Calculated properties

- thermal ALD of RhAl on Al/Rh-terminated RhAl(110) from Rh(Me-amd)(CO)2, then Al(CH3CH(CH2)CH3)3, doses: 10 Pa for 2 s then 100 Pa for 10 s, with 5 s purges, Me-amd: N,N'-dimethylacetamidinate: a mean-field microkinetic model on RPBE//rev-vdW-DF2 (worse than guessing on published processes) (remark: this model missed its lab check; growth from the precursor alone may be false; the precursor already loosens a ligand as it lands; the model has no sink for the precursor's carbon, so any that stays limits growth; unlimited, CVD-like growth from an endless supply of gas, off the film's composition, with solid C favoured) net growth per cycle of aluminum at a deposition temperature of 100 °C 0.00 atoms/nm², net growth per cycle of rhodium at a deposition temperature of 100 °C 2.4 atoms/nm², net growth per cycle of aluminum at a deposition temperature of 200 °C 0.00 atoms/nm², net growth per cycle of rhodium at a deposition temperature of 200 °C 590 atoms/nm², net growth per cycle of aluminum at a deposition temperature of 300 °C 0.00 atoms/nm², net growth per cycle of rhodium at a deposition temperature of 300 °C 9400 atoms/nm²
- thermal atomic layer deposition of Al3Ti from sequential pulses of Ti(C6H6)2 and AlH3(N(CH3)3) on the Al-terminated Al3Ti(110) surface, doses: 10 Pa for 2 s then 100 Pa for 10 s, with 5 s purges: a mean-field microkinetic model on r2SCAN+rVV10//rev-vdW-DF2 (worse than guessing on published processes) (remark: this model missed its lab check; the model has no sink for the precursor's carbon, so any that stays limits growth; the cycles deposit an excess of the co-reactant's metal, off the film's composition, with solid Al4C3 favoured; the co-reactant alone keeps depositing its own metal) net growth per cycle of aluminum at a deposition temperature of 400 °C 1.1e+07 atoms/nm², net growth per cycle of titanium at a deposition temperature of 400 °C 0.34 atoms/nm²